Calculations on Sr2Pb7O16 (R-3) with r²SCAN shifted to the HSE06 gap yield an ordinary-ray index of refraction at a wavelength of 589 nm of 2.54 and a refractive index n in the crystallographic c direction at λ = 589 nm of 2.69.

With r²SCAN+rVV10 shifted to the HSE06 gap, we obtain for SnSbS2Br (P2_1/m) a RI at 589 nm (vibration direction 28° from a) of 2.92, a b-axis refractive index at 589 nm of 3.03 and a n(589 nm) at 14° from c of 3.08.

Calculations on orthorhombic Cs<sub>3</sub>AuSi<sub>4</sub> (Pmmn, no. 59) with r²SCAN shifted to the HSE06 gap yield a refractive index n<sub>a</sub> at 589 nm of 2.86, a b-axis refractive index at 589 nm of 2.94 and a refractive index n in the crystallographic c direction at λ = 589 nm of 3.70.

With r²SCAN shifted to the HSE06 gap, we obtain for monoclinic Na<sub>2</sub>HfS<sub>3</sub> (C2/m, no. 12) a refractive index along c* at a wavelength of 589 nm of 2.37, a b-axis refractive index at 589 nm of 2.52 and a refractive index n<sub>a</sub> at 589 nm of 2.54.

Calculations on orthorhombic Ca<sub>5</sub>P<sub>4</sub> (Cmce, no. 64) with r²SCAN shifted to the HSE06 gap yield a refractive index n<sub>a</sub> at 589 nm of 3.16, a b-axis refractive index at 589 nm of 3.11 and a refractive index n in the crystallographic c direction at λ = 589 nm of 3.22.

With r²SCAN shifted to the HSE06 gap, we obtain for Na2HPO4·H2O (P-1) a RI at 589 nm (vibration direction 31° from a) of 1.50, a real part of the refractive index at 589 nm with the electric field 42° off the b axis of 1.52 and a real part of the refractive index at 589 nm with the electric field 50° off the b axis of 1.54.

With r²SCAN shifted to the HSE06 gap, we obtain for Ba2ZnO3 (C2/c) a n(589 nm) at 6° from c of 1.95, a n(589 nm) nearly ⊥ bc of 1.97 and a b-axis refractive index at 589 nm of 1.97.

Calculations on monoclinic In<sub>3</sub>ThCl<sub>7</sub> (Cm, no. 8) with r²SCAN+rVV10 shifted to the HSE06 gap yield a RI at 589 nm (close to the ab-plane normal) of 2.08, a RI at 589 nm (vibration direction 4° from a) of 2.10 and a b-axis refractive index at 589 nm of 2.24.